Computed values

(100) CoPrGe surface in P4/nmm, #129, 6.1 Å thick film by PBEsol (remark: doubtful: the cells may be in different spin or electronic states, so their differences needn't come from the stated change) => spin polarization near E_F 75.74 %